InP (space group F-43m), Ga on In's site at the In core of the 30° Shockley partial, Burgers vector 1/6⟨112⟩, line along ⟨110⟩, glide plane (111), core structure: glide set, with its core atoms paired along the line, one defect per 16.7 Å of line by HSE06 on r²SCAN geometries (remark: the same calculation in r2SCAN missed its lab check in Si) → binding energy to the dislocation in charge state 0 (positive = attractive) 0.14 eV
bond scission in MoF5* yielding MoF4* + F* on Si-terminated Mo3Si(110) after adsorption of an additional 17.7 Si atoms nm⁻², 1.35 nm² cell by harmonic transition-state theory on optB88-vdW//rev-vdW-DF2 (remark: the same calculation in rev-vdW-DF2 missed its lab check on clean surfaces' barriers; the barrier may be too high, as the path starts above the reactants' lowest state; the surface itself rearranges; the search may have missed a lower arrangement of the layer; the barrier may be too low, as DFT didn't follow the whole path) → log10 of the reactive sticking probability at 300 °C 0.0
4H-SiC (space group P63mc), F on C's site next to vanadium (V, which isn't a vacancy) on Si's site, 4H polytype, charge 0, spin 1, on the hexagonal site of Si and the quasi-cubic site of C, about Cs symmetry, nucleus: F with 1 Si at 1.65 Å and 1 V at 1.95 Å, part of the defect, 1.95 Å from the atom with the most spin by DD-PBE0 on HSE06 geometries → Voronoi atomic spin population ρ 0.049 electrons
aqueous [WO2(C2H4O2)(OH)(H2O)]⁻, distorted octahedral, singlet, ligand bound by 2 alcohol O; ligand, in any protonation state: ethylene glycol by ωB97M-V/SMD//B3LYP-D4 with no outer waters → net atomic charge of tungsten from intrinsic atomic orbitals 2.04 e, intrinsic atomic orbital charge on the ethylene glycol ligand -1.02 e, average net charge per oxo ligand from IAO population analysis -0.81 e, partial charge on the hydroxide ligand from intrinsic atomic orbital analysis -0.47 e, q_IAO(H2O ligand) 0.08 e, maximum hydrogen IAO charge 0.421 e
amorphous In-Ga mixed oxide with a molar In-to-Ga ratio of 1:2, O atom (bonded to 2 In and 1 Ga; 3.40 Å from the defect) at an O vacancy (charge 0; the missing O was bonded to 2 In and 2 Ga; nearest metals In at 1.8 Å, Ga at 2.1 Å, Ga at 2.1 Å, In at 2.6 Å and Ga at 3.3 Å) by LAK on r²SCAN geometries (remark: such values missed their lab check; a learned potential made the glass) → nuclear quadrupole coupling constant C_Q of ¹⁷O 5.34 MHz
zirconium-doped Ga2O3 in the α (R-3c) phase (Zr on 3.12% of Ga sites, 1.3×10²¹ Zr atoms per cm³), periodic array of neutral dopants, at the undoped r2SCAN lattice, no spin-orbit coupling by LAK on r²SCAN geometries (remark: the same calculation in HSE06 missed its lab check) → theoretical dopant-induced band-gap change ΔEg between host-derived band edges 0.129 eV
single Al adatom on 1L-MoTe2, unreacted with the surface by HSE06+D3(BJ)//r²SCAN+rVV10 (remark: the same calculation in r2SCAN+rVV10 missed its lab check) → adatom binding energy Eb, free-atom reference (positive = bound) 1.83 eV
H_i close to the Si(001)–SiO2 boundary, 2.7 Å into the amorphous SiO2 from interface 1, bonded to 1 O at charge +1, bonded to 1 Si at charge -1 by HSE06 (remark: one site in one model; one charge is only metastable; its depth differs with its charge; this method missed its lab check) → energy of the +1/0 charge transition level above the valence-band maximum of silicon 1.50 eV, (+1/0) charge transition level below the CBM of Si -0.37 eV, defect level (+1/0) above EV of a-SiO2 5.14 eV, trap depth below the conduction band of amorphous SiO2, +1/0 transition 2.33 eV
adsorbate-free GaAs(110) at an in-plane lattice strain of −1.5%, reaction PH3(g) → PH2* + H* (dissociative adsorption; PH2 goes to the Ga atom and H to the As atom) at two bonded surface atoms (bare Ga and bare As), 1.31 nm² cell by transition-state theory on ωB97M-V//r²SCAN+rVV10 (remark: r2SCAN+rVV10 missed its lab check on barriers) → log₁₀ of the rate of crossing the barrier from the gas, per free site, in s⁻¹, at p = 1 Torr and T = 400 °C -4.8, log₁₀ of the rate of crossing the barrier from the gas, per free site, in s⁻¹, at p = 1 Torr and T = 550 °C -3.5, log₁₀ of the rate of crossing the barrier from the gas, per free site, in s⁻¹, at p = 1 Torr and T = 700 °C -2.5, log10 of the rate constant in s⁻¹ from the adsorbed state at 400 °C 0.2, log10 of the rate constant in s⁻¹ from the adsorbed state at 550 °C 2.4, log10 of the rate constant in s⁻¹ from the adsorbed state at 700 °C 4.0
gaseous GeMe3(OCH2CF3), name: trimethyl(2,2,2-trifluoroethoxy)germane by binary-encounter-Bethe (BEB) theory on G0W0 levels//ωB97X-D3(BJ) (remark: not checked against measurements) → total electron impact ionisation cross-section at 12 eV 0.351 Å², total electron impact ionisation cross-section at 15 eV 1.66 Å², total electron impact ionisation cross-section at 20 eV 5.79 Å², total electron impact ionisation cross-section at 30 eV 12.7 Å², total electron impact ionisation cross-section at 50 eV 19.2 Å², total electron impact ionisation cross-section at 70 eV 21.1 Å²
bare α-Al2O3(1-102), ordered monolayer of the amine C8H19N (R-NH2 → RNH2*, R = octyl), 2.74 molecules per nm², 2 per cell by optB88-vdW on rev-vdW-DF2 geometries (remark: not checked against measurements) → reaction energy per molecule relative to the uncoated surface and gas-phase molecules (negative = favorable) -2.59 eV
4H-SiC (P63mc) with V on 2.78% of the Si sites (1.3×10²¹ cm⁻³), periodic array of neutral dopants, site beside 4 C (quasi-cubic), at the undoped r2SCAN lattice, site symmetry m, no spin-orbit coupling by r2SCAN (remark: not checked against measurements; another form is close in energy, and other methods may prefer it) → theoretical mean energy of the second-lowest majority-spin V d level in the gap above the valence band edge 1.83 eV, theoretical bottom of the second-lowest majority-spin V d level in the gap (above the valence band edge) 1.73 eV, theoretical top of the second-lowest majority-spin V d level in the gap (above the valence band edge) 1.88 eV, occupancy of the second-lowest-lying majority-spin V d gap state 0.0 %, share on V of the second-lowest majority-spin V d level in the gap 84 %
missing Ge atom close to the HfO2/Ge(001) heterointerface, 7.5 Å into the Ge from interface 1, the upper (001) face of Ge against HfO2, at a site bonded to 4 Ge by HSE06 (remark: one site in one model) → net spin polarization N↑ − N↓ in charge state -3 1 μB, shortest Ge-Ge distance across the vacancy in charge state -3 3.06 angstrom, max. Hirshfeld spin per atom (Ge, q = -3) 0.22 μB
GaN, Cl(i) defect, charge +1, no free-carrier scattering, 1e20 defects/cm³ by r²SCAN + T-matrix and Boltzmann transport (remark: this method missed its lab check on dopants that give free carriers; the defect's scattering is probably a little low) → mean inverse phonon lifetime at 1 THz from defect-induced force-constant changes alone 1.7 ns⁻¹, mean inverse phonon lifetime at 1.5 THz from defect-induced force-constant changes alone 18 ns⁻¹, mean inverse phonon lifetime at 2 THz from defect-induced force-constant changes alone 160 ns⁻¹, mean inverse phonon lifetime at 3 THz from defect-induced force-constant changes alone 47 ns⁻¹, mean inverse phonon lifetime at 4 THz from defect-induced force-constant changes alone 72 ns⁻¹, mean inverse phonon lifetime at 6 THz from defect-induced force-constant changes alone 82 ns⁻¹
InF3 (01-12) surface, ligand transfer F* + Ga(CH3)3 → CH3* + GaF(CH3)2, which hands CH3 to a top In atom (originally bonded to 6 F), 1.17 nm² cell by RPBE//r²SCAN+rVV10 (remark: not checked against measurements) → energy of the most stable bound configuration located relative to reactants at infinite separation -1.14 eV, ΔE_reaction, most strongly bound state found to noninteracting products 1.20 eV
amorphous indium gallium zinc oxide with an atomic ratio of In:Ga:Zn = 4:1:1, In atom (bonded to 5 O at 2.08 to 2.37 Å), defect-free, quenched sample 6 by r2SCAN (remark: such values missed their lab check, which had only other elements; a learned potential made the glass) → QCC C_Q for In-115 -276 MHz, electric field gradient asymmetry parameter 0.48
CH3OH adsorbed on Ir(211) precovered with 1.6 (Cp) per nm², 1.82 nm² cell by rev-vdW-DF2 → q_ads (Bader) 0.05 e, work function change upon adsorption, ΔΦ -0.19 eV, highest unscaled harmonic adsorbate frequency ω_max 3296 cm⁻¹
reaction Hf(N(CH3)2)2(NH3)(Cp)* → Hf(N(CH3)2)2(NH2)(Cp)* + H* on Hf/N-terminated HfN(100) by r²SCAN+rVV10//rev-vdW-DF2 (remark: the same calculation in rev-vdW-DF2 missed its lab check; the barrier may be too low, as DFT didn't follow the whole path) → activation energy (Ea) relative to the adsorbed reactant state 0.97 eV
amorphous Ga-Zn mixed oxide with a molar Ga-to-Zn ratio of 1:2, O atom (bonded to 3 Ga and 1 Zn at 1.88 to 2.12 Å), defect-free, quenched sample 4 by r2SCAN (remark: such values missed their lab check; a learned potential made the glass) → nuclear quadrupole coupling constant C_Q of ¹⁷O 2.89 MHz, electric field gradient asymmetry parameter 0.53
cassiterite (SnO2), Co(Sn) defect, neutral, 1 unpaired electron, 1e20 defects/cm³, averaged over directions by HSE06 (partly with r²SCAN force constants) + T-matrix and Boltzmann transport (remark: the same calculation in r2SCAN missed its lab check; leaves out scattering by the defect's spin or reorientation) → relative decrease in lattice thermal conductivity κL at 300 K 16 %, defect contribution to the thermal resistivity at 300 K 4.0 m K/kW
HfZrO4 (space group Pc), Al on Hf's site next to La on Hf's site, polar orthorhombic phase, Hf and Zr in alternate (001) planes, charge -1, spin 1/2, about C1 symmetry, nucleus: Zr with 7 O at 2.02 to 2.28 Å, 2.28 Å from the atom with the most spin by PBEsol on HSE06 geometries (remark: this charge is never the stable one) → CQ(⁹¹Zr) -33.1 MHz, Voronoi atomic spin population ρ -0.006 electrons
hexagonal GaN (P63mc) in which Hf substitutes for 1.39% of the Ga (dopant concentration 6.1×10²⁰ cm⁻³), periodic array of neutral dopants, at the undoped r2SCAN lattice, no spin-orbit coupling by r2SCAN (remark: not checked against measurements) → EF relative to the CB edge (undoped host, equal number of excess electrons, jellium countercharge) 0.970 eV
bare Ta(110), ordered monolayer of the carboxylic acid C12H24O3 (R-COOH → RCOO* + ½ H2, R = 11-hydroxyundecyl), 3.72 molecules per nm², 2 per cell by rev-vdW-DF2 (remark: this kind of calculation missed its lab check; a carboxylate has bent over, and binds through its carbon too) → d_SAM (top uncoated-surface atom to top adsorbate atom, excl. H) 11.6 angstrom
V_Al near the SiO2/Al0.25Ga0.75N interface on the polar faces of Al0.25Ga0.75N, 5.9 Å into the Al0.25Ga0.75N from interface 1, the metal face, (0001), of Al0.25Ga0.75N against SiO2, at a site bonded to 4 N by HSE06 (remark: one site in one model; a broken-symmetry spin state; this method missed its lab check) → isotropic hyperfine coupling constant A_iso of the 14N nucleus with the most spin density, charge state 0 30.8 MHz
amorphous In-Ga mixed oxide with a molar In-to-Ga ratio of 1:5, Ga atom (with a share of the trapped electrons; neighbours O at 1.85, 1.89 and 1.91 Å; nearest metal Ga at 2.39 Å; 1.63 Å from the defect) at an O vacancy holding one H (charge -1; as H on metal; the missing O was bonded to 1 In and 2 Ga; nearest metals Ga at 1.4 Å, Ga at 1.6 Å, In at 2.4 Å, Ga at 2.9 Å and Ga at 3.4 Å) by HSE06 on r²SCAN geometries (remark: such values missed their lab check; a learned potential made the glass; metals trap two of the electrons, and in HSE06 such forms are almost never as stable as charge +1) → gallium-71 quadrupolar coupling C_Q -19.8 MHz, electric field gradient asymmetry parameter 0.86
underdense amorphous InGaZnO4 of density 5.53 g/cm³, Ga atom (bonded to 4 O; 3.90 Å from the defect) at an O vacancy with one H 2.7 Å away (charge -1; as H on metal; the missing O was bonded to 2 In and 1 Zn; the metals nearest to the vacant site are Zn at 1.7 Å, In at 1.7 Å, In at 2.3 Å, Zn at 3.2 Å and In at 3.3 Å) by LAK on r²SCAN geometries (remark: such values missed their lab check; a learned potential made the glass; metals trap two of the electrons, and in HSE06 such forms are almost never as stable as charge +1) → gallium-71 quadrupolar coupling C_Q -14.4 MHz
TiI4 adsorbate on the aluminum-terminated (110) face of Al3Ti already covered by 17.1 additional aluminum atoms per square nanometer, 1.4 nm² cell by r²SCAN+rVV10//rev-vdW-DF2 (remark: the same calculation in rev-vdW-DF2 missed its lab check on clean surfaces; an adsorbed state may be short-lived; it may split as it lands; may include the slab's own magnetism) → adsorption energy penalty vs. the clean surface (positive = weaker binding) 0.79 eV
amorphous-phase Si2N2O by r²SCAN+rVV10 (remark: a learned potential made the glass) → mass-to-volume ratio 2.84 g/cm^3
monoclinic HfO2 (space group P21/c), (Ca(Hf)–Ti(Hf)) defect complex, charge -1, spin 1/2, about C1 symmetry, nucleus: Hf with 7 O at 2.04 to 2.21 Å, 2.17 Å from the atom with the most spin by r²SCAN on HSE06 geometries (remark: this charge is never the stable one; the isotropic part lacks core polarization) → A_iso(¹⁷⁷Hf) -10.9 MHz, dipolar ¹⁷⁷Hf hyperfine coupling constant T (A∥ = a_iso + 2T) -0.53 MHz
the reaction Ni(dmap)2* → Ni(CH3N(CH3)CH2C(CH3)O)(dmap)* + H* on Al/Ni-terminated NiAl(110) precovered with 1.2 dmap per nm², 1.64 nm² cell, dmap: 1-dimethylamino-2-propoxide by r²SCAN+rVV10//rev-vdW-DF2 (remark: the same calculation in rev-vdW-DF2 missed its lab check on clean surfaces' barriers; the layer has a lower arrangement that the search missed; the search may have missed a lower arrangement of the layer; any barrier to entering the layer is left out) → apparent activation barrier, referenced to the gas-phase reactant -0.61 eV
wurtzite AlN (space group P63mc), Sc on Al's site next to a vacancy of N, charge -2, spin 1/2, about C1 symmetry, nucleus: N with 4 Al at 1.86 to 1.97 Å, 3.53 Å from the atom with the most spin by HSE06 → isotropic ¹⁴N hfcc 26.3 MHz, ¹⁴N dipolar HFCC A_dip (A∥ = A_iso + 2A_dip) 2.26 MHz, Voronoi atomic spin population ρ 0.058 electrons, l = 0 projected spin population in the atom's PAW sphere 0.009 electrons, p-orbital spin population in the atom's PAW sphere 0.029 electrons
the reaction Ru(Me-amd)2(CO)2* → Ru(CH3NC(CH3)NCH2)(Me-amd)(CO)2* + H* on Ru(10-15) precovered with 5.9 O per nm², 1.69 nm² cell, Me-amd: N,N'-dimethylacetamidinate by optB88-vdW//rev-vdW-DF2 (remark: the same calculation in rev-vdW-DF2 missed its lab check on clean surfaces' barriers; the layer rearranges into a higher form than its reference, and a lower one may exist; the search may have missed a lower arrangement of the layer) → activation energy (Ea) relative to the adsorbed reactant state 1.15 eV, apparent activation barrier, referenced to the gas-phase reactant -2.78 eV